## RbNa(NO3)2 (space group Cm)
r2SCAN results
average volume per atom: 14.3 Å^3/atom

## NaLi2YSb2 (space group P-3m1, no. 164)
HSE06 results
average volume per atom: 22.7 Å^3/atom

## ordered W0.25Mo0.75O3 (space group Cm, no. 8)
r2SCAN results
average volume per atom: 13.0 Å^3/atom

## LiTlCl2 (space group I4/mcm, no. 140)
r2SCAN+rVV10 results
average volume per atom: 23.4 Å^3/atom